Computed values

We ran DFT-r2SCAN on LiY2CuGe2 in P2_1/m and found that its calculated band gap is 0.0 eV.

We ran HSEsol on RbPb2ClF4 in Amm2 and found that its calculated band gap is 4.0 eV.

When Cu3TiO4 in P-1 is calculated with DFT-r2SCAN, the calculated band gap is 0.7 eV. In the lab, Cu3TiO4 (phase not stated) shows an optical gap of 2.15 eV (powder, Tauc plot with exponent 1/2, UV-Vis DRS Tauc plot).

We ran DFT-HSE06 on Lu2B4O8(C2O4) in P-1 and found that its calculated band gap is 5.4 eV.

When LuAgSe2 in P2_12_12_1 is calculated with r2SCAN+rVV10, the calculated band gap is 1.5 eV.

When AgMg2F7 in P-1 is calculated with DFT-HSE06, the calculated band gap is 3.5 eV.

When HoPt2Ge2 in P4/nmm is calculated with DFT-PBE (remark: 4f levels left out), the calculated band gap is 0.0 eV.

When Cs2HgGeO4 in C2 is calculated with r2SCANh, the calculated band gap is 3.5 eV.

When A-type Eu2O3 in P-3m1 is calculated with DFT-r2SCAN, the calculated band gap is 0.2 eV. Experiment gives Eu2O3 (Ia-3) a band gap of 4.5 eV.

When KCuBr4 in P21/c is calculated with DFT-HSE06, the calculated band gap is 1.4 eV.

When CsFeZnAs2 in Pmma is calculated with DFT-r2SCAN, the calculated band gap is 0.0 eV.

We ran DFT-HSE06 on ZnGeF6 in R-3 and found that its calculated band gap is 7.3 eV.

When Al(OH)3 (ATH) in P2_12_12_1 is calculated with GW (G0W0@r2SCAN), the calculated band gap is 9.7 eV.

We ran DFT-r2SCAN on AcAgO3 in Pm-3m and found that its calculated band gap is 0.0 eV.

When ordered AlAs0.5P0.5 in Pmc2_1 is calculated with HSEsol, the calculated band gap is 2.3 eV.

When MgAgAs-type ScAuSn is calculated with DFT-HSE06, the calculated band gap is 0.3 eV.

We ran DD-r2SCANH with spin-orbit coupling on rhombohedral BiAlO3 and found that its calculated band gap is 4.3 eV.

When Sr2ThO4 in I4/mmm is calculated with r2SCAN+rVV10, the calculated band gap is 3.0 eV.

We ran DFT-HSE06 on Ra2AcSbO6 in R-3 and found that its calculated band gap is 5.0 eV.

We ran DFT-r2SCAN on CaCu3Pt4O12 in Im-3 and found that its calculated band gap is 0.7 eV.

When SeO2 (selenious anhydride) in Pbcm is calculated with DFT-HSE06, the calculated band gap is 4.5 eV.

When Ta2SiB2 in P4/mbm is calculated with DFT-PBE, the calculated band gap is 0.0 eV.

We ran HSEsol on CdInAlTe4 in I-4 and found that its calculated band gap is 2.0 eV.

We ran DFT-PBE on Ho2Au5 in P2_1/m (remark: 4f levels left out) and found that its calculated band gap is 0.0 eV.

When ZnBeGe2N4 in P-4m2 is calculated with r2SCANh, the calculated band gap is 3.3 eV.

We ran DD-r2SCANH on Ca3SiH2 in Pnma and found that its calculated band gap is 1.1 eV.

When SrLuAlO4 in C2/m is calculated with DFT-r2SCAN, the calculated band gap is 4.0 eV.

We ran r2SCAN+rVV10 on Na2Ti2TeO8 in C2/m and found that its calculated band gap is 3.4 eV.

We ran DFT-r2SCAN on LaCuS2 in P2_1/c and found that its calculated band gap is 1.5 eV.

We ran DFT-PBE on YTiIr in P4/nmm and found that its calculated band gap is 0.0 eV.

We ran DFT-HSE06 on Li7AsF4 in I4/mmm and found that its calculated band gap is 2.5 eV.

We ran DFT-HSE06 on K2PtO2 in Immm and found that its calculated band gap is 2.7 eV.